Simulation summary

aqueous [Sn(C<sub>3</sub>H<sub>2</sub>O<sub>4</sub>)<sub>2</sub>(H<sub>2</sub>O)<sub>2</sub>] complex, octahedral, singlet, ligand bound by 4 carboxyl O; ligand, in any protonation state: malonate | ωB97M-V/SMD//B3LYP-D4 with 12 explicit outer waters | total intrinsic atomic orbital charge on the outer waters 0.25 e
gas-phase dissociation SeMe(OtBu) → SeMe + OtBu | CCSD(T)//ωB97X-D3(BJ) (remark: not checked against measurements) | bond dissociation energy at 0 K 2.39 eV
otherwise H-covered Si(110), reaction GeCl4(g) → GeCl3* + Cl* (dissociative adsorption) at two top atoms that face each other across a trough (bare Si and bare Si), 1.25 nm² cell | transition-state theory on rev-vdW-DF2//r2SCAN+rVV10 (remark: r2SCAN+rVV10 missed its lab check on barriers) | log10 of the rate of crossing the barrier in s⁻¹ (from the gas at 1 Torr, per free site, 800 °C) 4.2 | log10 of the rate of crossing the barrier in s⁻¹ (from the gas at 1 Torr, per free site, 1000 °C) 4.0
uncovered TiN(100) substrate, one impact of a neutral 35 eV Ar atom, normal incidence (polar angle 0°), impact parameter 0.1 Å to the highest atom (N), 0.10 Å to top N and 0.10 Å to Ti 2.2 Å below the top, slab temperature 0 K, depths below the host's topmost atom, negative above | r2SCAN molecular dynamics (remark: one trajectory, not a mean) | gain in potential energy (at 37.2 fs) 18.80 eV | gain in potential energy (at 63.5 fs) 23.07 eV | gain in potential energy (at 100.1 fs) 13.88 eV | gain in potential energy (at 113.6 fs) 11.52 eV | gain in potential energy (at 124.9 fs) 10.22 eV | gain in potential energy (at 146.8 fs) 11.36 eV
otherwise unpassivated InP(110) surface, reaction Cl* + H* → HCl(g) (recombinative desorption) at two bonded surface atoms (In-Cl and P-H), surface supercell of 1.47 nm² | transition-state theory on HSE06-D3(BJ)//r2SCAN+rVV10 (remark: r2SCAN+rVV10 missed its lab check on barriers; the products lie above the transition state) | log10 of the rate constant of crossing the barrier in s⁻¹ (400 °C) 2.9 | log10 of the rate constant of crossing the barrier in s⁻¹ (550 °C) 4.7 | log10 of the rate constant of crossing the barrier in s⁻¹ (700 °C) 6.0
ZnInGaO<sub>4</sub> (indium gallium zinc oxide) [R3m, No. 160], oxygen vacancies, ordered model, O site with 1 Zn and 3 In nearest neighbors, neutral defect density 1e20 cm⁻³ | HSE06 (partly with r2SCAN force constants) + T-matrix and Boltzmann transport (remark: the same calculation in r2SCAN missed its lab check; the real, disordered material conducts heat much less well; a lower structure may have been missed; this charge state may not be the stable one) | mean phonon-defect scattering rate (0.5 THz) 0.086 ns⁻¹
ligand redistribution HfH<sub>3</sub>I(g) + BH<sub>3</sub>(g) → HfH<sub>4</sub>(g) + BH<sub>2</sub>I(g) | collision-limit rate theory on CCSD(T)//ωB97X-D3(BJ) (remark: not checked against measurements; no saddle was found, and the real rate may be far lower; the pair may be trapped as a complex) | log10 of an upper bound on the rate constant in cm³ molecule⁻¹ s⁻¹ (100 °C, high-pressure limit) -28.4 | log10 of an upper bound on the rate constant in cm³ molecule⁻¹ s⁻¹ (200 °C, high-pressure limit) -24.4 | log10 of an upper bound on the rate constant in cm³ molecule⁻¹ s⁻¹ (300 °C, high-pressure limit) -21.8 | log10 of an upper bound on the rate constant in cm³ molecule⁻¹ s⁻¹ (400 °C, high-pressure limit) -20.0
beta-silicon nitride [P6<sub>3</sub>/m, No. 176], oxygen-phosphorus pair (O<sub>i</sub>–P<sub>Si</sub>), spin state with total moment 1 μB for defect charge 0 and 0 μB for defect charge -1 | DFT-HSE06 (remark: it has rearranged away from the named sites) | transition level above valence band (0/-1) 1.64 eV | transition level below conduction band (0/-1) 4.13 eV
monoclinic ZrO2 [P21/c], Nb on Zr's site next to interstitial H, charge +1, spin 1/2, about C1 symmetry, nucleus: Zr with 7 O at 2.05 to 2.26 Å, 3.41 Å from the atom with the most spin | DFT-HSE06 (remark: hardly checked against measurements for such a metal; the isotropic part lacks core polarization) | axial ⁹¹Zr hyperfine coupling b (A∥ = a + 2b) 0.50 MHz
gas-phase reaction TiCpCl3 → TiCl3 + Cp | a collision-limit estimate on ωB97M(2)//PBE0-D3(BJ) (remark: not checked against measurements) | log10 of an upper bound on the high-pressure rate constant in s⁻¹ (200 °C) -16.7 | log10 of an upper bound on the high-pressure rate constant in s⁻¹ (300 °C) -10.4 | log10 of an upper bound on the high-pressure rate constant in s⁻¹ (400 °C) -6.0
cubic calcium fluoride, Zn<sub>i</sub> diffusion, path: the lowest for long-range travel, charge +2 | DFT-r2SCAN (remark: a rival form or path lies close; not checked against measurements) | migration barrier at a hydrostatic volume change of -1.5% 2.177 eV | migration barrier at a hydrostatic volume change of +1.5% 1.978 eV | migration barrier at -2% biaxial strain in the (001) plane in the most favourable orientation 2.199 eV | migration barrier at +2% biaxial strain in the (001) plane in the most favourable orientation 1.832 eV | migration barrier at -1% strain under uniaxial stress along [110] in the most favourable orientation 2.062 eV | migration barrier at +1% strain under uniaxial stress along [110] in the most favourable orientation 2.022 eV
O vacancy near the interface of amorphous SiO<sub>2</sub> on monolayer MoS<sub>2</sub>, 3.2 Å into the amorphous SiO2 from interface 1, total charge 0, reaction: Si-Si + H2 → Si-H + H-Si | r2SCAN+rVV10 + harmonic transition-state theory (remark: one path at one site in one model; may include a change elsewhere in the stack; only H's modes are counted; no tunnelling; not checked against measurements) | kinetic isotope effect on the forward rate, hydrogen over deuterium (at 125 °C) 1.6 | kinetic isotope effect on the forward rate, hydrogen over deuterium (at 400 °C) 1.8 | kinetic isotope effect on the reverse rate, hydrogen over deuterium (at 125 °C) 2.5 | kinetic isotope effect on the reverse rate, hydrogen over deuterium (at 400 °C) 1.9
theta-aluminum oxide [C2/m, No. 12], Br<sub>i</sub> diffusion, path: the lowest for long-range travel along one line, charge +1 | DFT-r2SCAN (remark: a rival form or path lies close; not checked against measurements) | migration barrier at a hydrostatic volume change of -1.5% 0.318 eV | migration barrier at a hydrostatic volume change of +1.5% 0.248 eV | migration barrier at -2% biaxial strain in the (001) plane 0.701 eV | migration barrier at +2% biaxial strain in the (001) plane 0.031 eV | migration barrier at -1% strain under uniaxial stress along [100] 0.334 eV | migration barrier at +1% strain under uniaxial stress along [100] 0.237 eV
gas-phase reaction of PtH(CH<sub>3</sub>)(cod) and AlH<sub>3</sub> yielding PtH<sub>2</sub>(cod) and AlH<sub>2</sub>(CH<sub>3</sub>), cod: 1,5-cyclooctadiene | PBE0-D3(BJ) on a saddle from the learned potential OrbMol-v2 (remark: not checked against measurements; DFT didn't confirm this saddle) | transition-state electronic energy relative to the separated reactants (singlet path, step 2 of 2) -100.2 kJ/mol
Ba-substituted perovskite SrTiO<sub>3</sub> (4 Ba on Sr sites per 8 formula units), one quasi-random cell, (110) film at -2% biaxial strain, space group Ama2, pseudocubic axes a ≤ b | r2SCAN+rVV10 (remark: this method missed its lab check; for one orientation of the dopants; the cell is polar, so this may be a frozen ferroelectric's response; r2SCAN+rVV10 missed a lab check of how strain shifts anatase's soft mode; omits the quantum motion that keeps real SrTiO3 non-polar) | soft-mode frequency along a 167 cm-1 | soft-mode frequency along b 167 cm-1 | soft-mode frequency along c 113 cm-1 | soft-mode share of the ionic permittivity along a 0.27 | soft-mode share of the ionic permittivity along b 0.27 | soft-mode share of the ionic permittivity along c 0.17
monoclinic HfO<sub>2</sub>(001) after fluorination, with 7.6 F atoms/nm² in bridge sites, F atom (bonded to C, and to Hf of the surface) of intact adsorbed CHF3, coverage 0.95 × 10¹⁴ cm⁻² | r2SCAN ΔSCF on r2SCAN+rVV10 geometries (remark: not checked against measurements; one of several forms of this termination; the surface is metastable, as it has a lower form) | core-level F 1s binding-energy shift (relative to F bonded to C in gaseous CHF3) -0.66 eV | initial-state part of the F 1s shift (relative to F bonded to C in gaseous CHF3) 1.16 eV | final-state (screening) part of the F 1s shift (relative to F bonded to C in gaseous CHF3) -1.82 eV